Computed values

MACE-MPA-0 (machine-learned potential) predicts that MgCdZn (Imma) has a cell volume per atom of 19.7 A^3/atom.
mBJ gives CdAlPSe (R3m) a direction-averaged hole mass mh (harmonic mean) of 0.459 m_0.
WC gives gold (Fm-3m) (+0.75% uniaxial strain along [111]) a computed bandgap of 0.00 eV. Measurements on unstrained Au (Fm-3m) find a band gap of 0 eV (a metal, no gap).
PBEsol gives InAl3Ga3P4Sb3 (Cm) (+3% biaxial strain in the (001) plane, other dimensions held) a lowest zone-center optical phonon frequency (negative if imaginary) of 37.71 cm^-1.
BEEF-vdW gives Ag4Al3 (Immm) a cell volume per atom of 17.3 A^3/atom.
GLLB-SC predicts that Rb2HfIBr5 (I4mm) (+0.75% shear strain between [110] and [001]) has a computed bandgap of 4.50 eV.
HSE06 gives Cd5Sn3Se8 (R-3m) a computed bandgap of 0.00 eV.
r²SCAN predicts that Fe6ZnGe (P4/mmm) has a magnetic moment per atom of 1.84 μB per atom.
PET-OMat-S (machine-learned potential) predicts that In2Al2N3As (Cm) has a formation energy per atom of -0.37 eV per atom.
optB88-vdW gives HfCuGe (P6_3/mmc) an electronic density of states near the Fermi level (within about 0.2 eV) of 0.359 states/eV per atom.
HSE06+BSE predicts that RbAuS (Cmcm) (on the lattice of CsAuS) has a lowest direct exciton binding energy of 0.648 eV.
PET-MAD-S 1.6 (machine-learned potential) predicts that TaNb3As2P2 (Cm) has an incompressibility of 161 GPa.